Simulation summary

| formula | symmetry | system | functional | result |
|---|---|---|---|---|
| NaLaSiSe4 | Ama2 | H_i | the study of a defect (r2SCAN, against HSE06's band edges) | defect formation energy E_f (EF at midgap, most favorable chemical potentials) 1.79 eV |
| LuAgTe2 | P-42_1m | v_Ag | the study of a defect (r2SCAN+rVV10, against HSE06's band edges) | defect formation energy E_f (EF at midgap, most favorable chemical potentials) -0.10 eV |
| KMgP | P4/nmm | H_i | the study of a defect (r2SCAN+rVV10, against HSE06's band edges) | defect formation energy E_f (EF at midgap, most favorable chemical potentials) 1.58 eV |
| ZnBeS2 | P3m1 | P_S | the study of a defect (r2SCAN, against HSE06's band edges, with one trapped carrier's self-interaction removed) | defect formation energy E_f (EF at midgap, most favorable chemical potentials) 0.26 eV |
| Li3Mg2SbTe2 | I-4m2 | H_i | the study of a defect (r2SCAN, against HSE06's band edges) | defect formation energy E_f (EF at midgap, most favorable chemical potentials) 1.90 eV; formation energy of H_i⁺ at the VBM 0.91 eV |
| beta-CsBiS2 | - | P_S | the study of a defect (r2SCAN+rVV10, against HSE06's band edges) | defect formation energy E_f (EF at midgap, most favorable chemical potentials) 2.09 eV |
| TbBi2O4Cl | P4/mmm | Pb_Bi | the study of a defect (r2SCAN, against HSE06's band edges, with one trapped carrier's self-interaction removed) | defect formation energy E_f (EF at midgap, most favorable chemical potentials) 0.48 eV |
| TmAgPo2 | P-421m | Po vacancy | the study of a defect (r2SCAN+rVV10, against HSE06's band edges) | defect formation energy E_f (EF at midgap, most favorable chemical potentials) 2.58 eV |
| AsPSe3 | P21/c | interstitial H | the study of a defect (r2SCAN+rVV10, against HSE06's band edges) | defect formation energy E_f (EF at midgap, most favorable chemical potentials) 1.09 eV |
| Na2Sn2S3 | C2/c | interstitial H | the study of a defect (r2SCAN+rVV10, against HSE06's band edges) | defect formation energy E_f (EF at midgap, most favorable chemical potentials) 1.47 eV |
| BiCuO2 | P2_1/m | H_i | the study of a defect (r2SCAN+rVV10, against HSE06's band edges) | defect formation energy E_f (EF at midgap, most favorable chemical potentials) 0.63 eV |
| LiNdSe2 | I41/amd | interstitial H | the study of a defect (r2SCAN+rVV10, against HSE06's band edges) | defect formation energy E_f (EF at midgap, most favorable chemical potentials) 1.21 eV |